C14H6Br2O2 (space group P-1), at 4 GPa by HSE06+D3(BJ) => calculated E_g (direct) 1.910 eV
C2H6Zn (space group P21/c), at 2 GPa by DFT-LDA => calculated E_g (direct) 4.349 eV